Computed values

Q: What does r²SCAN give for orthorhombic Y6Ag5Ge (Cmmm, #65)?
A: The occupation n_4d per Y atom is 2.1, the band center ε_4d − E_F of occupied Y states is -2.07 eV, the occupation n_4d per Ag atom is 9.7, the band center ε_4d − E_F of occupied Ag states is -5.28 eV, the occupation n_4s per Ge atom is 1.4 and the band center ε_4s − E_F of occupied Ge states is -8.67 eV.